Crystal	Space group	System	Theory	Remark	Result	experiment
PbSe	Cmcm	-	PET-MAD-S 1.6 (machine-learned potential)	doubtful: it includes the strain energy of another functional's geometry	enthalpy of formation -0.65 eV/atom	PbSe (clausthalite, Fm-3m): formation enthalpy = -24.6 kcal/mol
ordered PbZr0.5Ti0.5O3	P4mm	-	DFT-LDA	doubtful: it includes the strain energy of another functional's geometry	enthalpy of formation -2.70 eV/atom	-
RhTe2 (100)	Pnnm	d_slab = 10.8 Å	DFT (PBEsol)	-	theoretical Eg 0.00 eV	bulk RhTe2 (pyrite type, Pa-3): band gap = 0 eV (a metal, no gap)
FeSi-type CoGe	-	Fe_Co, 1/16 substitution	DFT (PBE)	-	a-axis lattice constant 4.643 Å; mean distance between the dopant and its 13 nearest neighbours 2.660 Å; relative change in volume per atom 0.298 %	-
GaAlP2	I-42d	neutral Al vacancy, 32-atom cell	DFT (PBEsol)	doubtful	net magnetic moment of the simulation cell (spin only) 0.164 Bohr magnetons; largest on-site spin moment 0.015 Bohr magnetons	-
C15 SrPd2	-	-	r2SCAN meta-GGA	-	D(E) averaged from about 0.4 eV below to about 0.4 eV above EF 0.390 states/eV per atom	-
SnMgTiTe4	-	two-dimensional crystal	WC	doubtful	work function φ 4.86 eV	-
Al2BAs3	P3m1	Ge_B (site 2 of 2), 1/6 substitution	r2SCANh	doubtful	net magnetic moment of the simulation cell (spin only) 1 Bohr magnetons	-
ordered Mg0.5Cd0.5SnO3	Cm	Va_Sn^{×} (site 2 of 2), 30-atom host supercell	HSE06+D3(BJ)	doubtful	theoretical maximum bandgap in the neighbourhood of the Fermi energy 0.784 eV	-
Cd4Zn4SbSe5Te2	Pmm2	distant dopant pair	DFT-LDA	doubtful: it includes the strain energy of another functional's geometry	pair binding energy (negative = bound) -0.289 eV	-
bcc In (001)	-	d_slab = 9.3 Å	DFT (PBE)	doubtful: it includes the strain energy of another functional's geometry	specific surface energy 0.39 J m⁻²	In (I4/mmm): mean surface energy = 0.674 J/m² (high temperature, near melting point)
HfSnS2Se2	Pm	Ti substituting for Hf, 1 in 4	PBE+D3(BJ)	-	a-axis lattice constant 5.944 Å; b-axis lattice constant 3.645 Å; c lattice constant 6.510 Å; mean distance between the dopant and its 6 nearest neighbours 2.530 Å; relative change in volume per atom -1.664 %	-